Calculated properties

According to harmonic transition-state theory on r²SCAN+rVV10//rev-vdW-DF2, Cu(111): N2H4* → 2 NH2* (remark: the same calculation in rev-vdW-DF2 missed its lab check on barriers) has a log10 of the forward rate constant in s⁻¹ (200 °C) of 6.3, a log10 of the forward rate constant in s⁻¹ (300 °C) of 7.5, a log10 of the forward rate constant in s⁻¹ (400 °C) of 8.3, a log10 of the backward rate constant in s⁻¹ (300 °C, per site at unit coverages) of -3.3 and a log10 of the reaction probability per collision from the gas (300 °C) of -0.4.
At the vdW-DF2 level, NH2 adsorbed on bare Ta(110) (coverage 0.81 per nm², intact) (remark: the same calculation in r2SCAN+rVV10 missed its lab check) shows an adsorption energy (negative if bound) of -3.42 eV.
At the r²SCAN-D4//PBE0-D3(BJ) level, the gas-phase reaction WF5 → WF4 + F shows a reaction enthalpy at 298 K of 470.1 kJ/mol.
At the ωB97X-D3(BJ) level, gaseous GeHF⁺ (doublet, cation of: fluorogermylene) shows a zero-point energy of 0.192 eV.